[PBEsol on r2SCAN geometries] Mo(110)/a-SiO2/Mo(110) (+1.8 O/nm²), interstitial F (1.7 Å into the amorphous SiO2 from the electrode's outer plane; nearest its centre are F at 0.0 Å, Mo at 2.1 Å and Mo at 2.1 Å) in a stack (remark: atoms' shifts narrowly missed their lab check; one small model of the interface; the stack has a lower, rebuilt form): initial-state ΔBE(Mo 3d) due to the defect (avg. of 2 atoms, 2.1 Å from defect center) = 0.29 eV, initial-state contribution to the defect-induced O 1s binding-energy shift of an atom 2.8 Å from the defect's center = -0.02 eV, initial-state contribution to the defect-induced Mo 3d binding-energy shift of an atom 3.0 Å from the defect's center = -0.05 eV, initial-state contribution to the defect-induced O 1s binding-energy shift of an atom 3.1 Å from the defect's center = -0.01 eV, initial-state contribution to the defect-induced O 1s binding-energy shift of an atom 3.2 Å from the defect's center = -0.01 eV, initial-state contribution to the defect-induced O 1s binding-energy shift of an atom 3.3 Å from the defect's center = -0.05 eV